Calculations on the reaction O-H* + HfCl4 → O-HfCl3* + HCl on hydroxylated hexagonal La2O3(0001), with 10.0 OH per nm² (1.20 nm² cell) with optB88-vdW//r²SCAN+rVV10 (remark: r2SCAN+rVV10 missed its lab check on barriers; a higher saddle may lie on the way; includes a rearrangement of the surface; other bonds change too; the saddle may be that of another motion; the slab has a lower form; the surface has many forms, and lower ones may exist) yield an activation barrier from the adsorbed state of 1.33 eV.
With r²SCAN on HSE06 geometries, we obtain for antisite N on the Si sublattice (N(Si)) in beta-trisilicon tetranitride (charge 0, spin 1/2, about C1 symmetry, nucleus: Si with 4 N at 1.71 to 1.79 Å, 2.8 Å from the atom with the most spin) (remark: the isotropic part lacks core polarization) a ²⁹Si a_iso of -16.9 MHz and an axial spin-dipolar term b of the ²⁹Si A-tensor (A∥ = a_iso + 2b) of -1.74 MHz.
With transition-state theory on RPBE//r²SCAN+rVV10, we obtain for the etch step (*O)Si(CH3)3 + HI(g) → (*O)SiI(CH3)2 + CH4(g) (HI replacing CH3) on α-cristobalite SiO2(101) with 2.4 OSiMe3 and 2.4 OH per nm² (1.63 nm² cell) (remark: r2SCAN+rVV10 missed its lab check on barriers) a log10 of the rate in s⁻¹ at which a free site reacts over the barrier with the gas at 1 Torr, 25 °C of -29.7, a log10 of the rate in s⁻¹ at which a free site reacts over the barrier with the gas at 1 Torr, 250 °C of -16.2 and a log10 of the rate in s⁻¹ at which a free site reacts over the barrier with the gas at 1 Torr, 600 °C of -9.0.
Calculations on an isolated Ru adatom on Mo(110) whose top layer contains In at a fraction of 1/4 with r²SCAN+rVV10 (remark: this method missed its lab check on metal adatoms; the added element's arrangement is assumed) yield a ΔE_ads from the free atom (negative = exothermic) of -5.743 eV.